[HSE] LiBiTeO6 (No. 74): computed band gap = 1.62 eV